Simulation summary

r²SCAN gives Au_Mg in Mg2Ti3AlS8 (space group R-3m) (1 of 4 replaced) a lattice constant a of 7.239 Å, a lattice constant c of 18.09 Å, a mean distance from the doped site to its 4 nearest neighbours of 2.433 Å and a change in volume per atom of -0.638 %.
r²SCAN gives CaH4SeO6 (space group C2/c) a lattice constant a of 6.537 Å, a lattice constant b of 15.42 Å, a lattice constant c of 5.808 Å and a β of the conventional cell of 116.5 °.
r²SCAN predicts that Ta2MoGe2Si4 (space group C2) has a lattice constant a of 4.767 Å, a lattice constant b of 8.358 Å and a lattice constant c of 6.596 Å.
HSE predicts that Cl substituting for O (next to 3 V) in CaV2O5 (space group P21/m) (1 in 20) has a lattice constant a of 5.148 Å, a lattice constant b of 3.559 Å, a lattice constant c of 11.68 Å, a mean distance from the doped site to its 3 nearest neighbours of 2.421 Å and a change in volume per atom of 5.825 %.
r²SCAN predicts that TiVRu (space group I4mm) has a lattice constant a of 3.005 Å and a lattice constant c of 9.379 Å.
r²SCAN+rVV10 predicts that TiMn2S6 (space group P-3m1) has a lattice constant a of 3.379 Å and a lattice constant c of 16.91 Å.
GGA-PBEsol predicts that P substituting for S (5-fold site) in CrV2S4 (space group P-1) (1 in 16) has a lattice constant a of 3.162 Å, a lattice constant b of 5.781 Å, a lattice constant c of 6.273 Å, a mean distance from the doped site to its 5 nearest neighbours of 2.418 Å and a change in volume per atom of -0.401 %.
r²SCAN predicts that Hg_Zn in Cd3ZnSe3Te (space group Pm) (1 of 4 replaced) has a lattice constant a of 7.112 Å, a lattice constant b of 4.359 Å, a lattice constant c of 7.527 Å, a mean distance from the doped site to its 4 nearest neighbours of 2.740 Å and a change in volume per atom of 1.479 %.
r²SCAN+D3(BJ) predicts that TiPt3S8 (space group P-3m1) has a lattice constant a of 3.517 Å and a lattice constant c of 21.23 Å.
r²SCAN predicts that Sc2Cu3 (space group I4/mmm) has a lattice constant a of 3.243 Å, a lattice constant c of 14.95 Å, a density of 5.925 g/cm³, a mean distance to the nearest neighbour of 2.681 Å and a mean distance from Cu to its 14 nearest neighbours of 2.907 Å.
r²SCAN gives Ba4SrAu (space group P2_1/m) a lattice constant a of 7.111 Å, a lattice constant b of 8.751 Å, a lattice constant c of 10.66 Å, a density of 4.255 g/cm³, a mean distance to the nearest neighbour of 3.446 Å and a β of the conventional cell of 101.1 °.
r²SCAN predicts that Ag2In2STe3 (space group C2) has a lattice constant a of 13.84 Å, a lattice constant b of 6.403 Å and a lattice constant c of 6.323 Å.
r²SCAN predicts that In substituting for Au (site 2 of 2) in TaAu4 (space group C2/m) (1 in 24) has a lattice constant a of 8.908 Å, a lattice constant b of 4.284 Å, a lattice constant c of 6.246 Å, a mean distance from the doped site to its 12 nearest neighbours of 2.941 Å and a change in volume per atom of 0.931 %.
r²SCAN predicts that Fe_Zn in ZnO2 (space group Pa-3) (doped with 12.5% iron) has a lattice constant a of 4.875 Å, a mean distance from the doped site to its 6 nearest neighbours of 2.077 Å and a change in volume per atom of 0.137 %.
r²SCAN gives Mg3HgZn2Te6 (space group P3m1) a lattice constant a of 4.487 Å and a lattice constant c of 22.24 Å.
r²SCAN gives In substituting for Al in Al (space group I4/mmm) (1 in 36) a lattice constant a of 2.827 Å, a lattice constant c of 4.052 Å, a mean distance from the doped site to its 12 nearest neighbours of 2.908 Å and a change in volume per atom of 1.706 %.